Computed values

## PbCdSn₂Se₄ (Pmmm), neutral Sn monovacancy, 32-atom cell, chemical potentials of the pure elements
SevenNet-l3i5 (machine-learned potential) results
formation energy: 0.7 eV

## AlB2-type yttrium diboride, Ba at the Y position, substituted fraction x = 1/8
hybrid DFT (HSE06) results
substitution energy: 5.1 eV

## Li₂Cu₂In₈AsP₃S₈ (Pm)
PET-OMat-S (machine-learned potential) results
volume: 24 Å³ per atom

## MnNi5, (10-10) film, about 7 Å thick ({11-20} on the underlying hexagonal axes), with Pt for the outermost Ni
DFT (r2SCAN) results
density of states within about 0.2 eV of the Fermi level: 1.030 states/eV per atom
spin polarisation near the Fermi level: -55.94 %
largest spin moment on one atom: 3.703 μB

## NiCuAl₄ (P-3m1), neutral Ni monovacancy, 24 atoms per supercell
DFT (r2SCAN) results
largest shift of a host atom: 0.053 Å

## LaCoC (P2₁/c), (010) surface plane, film 9.4 angstroms in thickness
hybrid DFT (HSE06) results
work function: 2.5 eV

## NiCo2Te4 (I41/amd), neutral Ni interstitial, 28-atom cell
rMS-RPBEl results
density of states within about 0.4 eV of the Fermi level: 0.391 states/eV per atom

## lanthanum cobalt manganite (La₂CoMnO₆) (P2₁/c), (010) surface plane, film 5.4 angstroms in thickness
hybrid DFT (HSE06) results
largest spin moment on one atom: 3.334 μB

## inverse Heusler Fe₂CoGe
TM results
density of states within about 0.4 eV of the Fermi level: 0.521 states/eV per atom
spin polarisation near the Fermi level: 18.15 %
largest spin moment on one atom: 2.646 μB

## Ga₈TeSe₅S₂ (P1), Cd at the Ga position (site 6 of 8), substituted fraction x = 1/16
HSE12s results
remark: doubtful
net spin moment of the cell: 0.500 μB
largest spin moment on one atom: 0.072 μB

## Co2NiCu (I-4m2)
HSE12s results
density of states within about 0.2 eV of the Fermi level: 0.150 states/eV per atom
spin polarisation near the Fermi level: 38.09 %
largest spin moment on one atom: 2.231 μB

## Sc₅Fe (C2/m)
DFT (PBEsol) results
formation energy: 0.0 eV per atom

## GaBi₂ (I4/mmm)
DFT (PBEsol) results
density of states within about 0.2 eV of the Fermi level: 0.518 states/eV per atom
mean Fermi velocity: 10.65 10⁵ m/s

## TaMo₃C₂N₂ (P-6m2), (11-20) surface plane, film 5.8 angstroms in thickness
DFT (PBEsol) results
density of states within about 0.2 eV of the Fermi level: 0.661 states/eV per atom

## HfTi₂N₃ (P4/nmm), S at the N position (next to 6 Ti), substituted fraction x = 1/24
DFT (LDA) results
remark: doubtful: it includes the strain energy of another functional's geometry
substitution energy: 2.7 eV

## LaFeSi₃ (I4mm)
hybrid DFT (HSE06) results
density of states within about 0.4 eV of the Fermi level: 0.336 states/eV per atom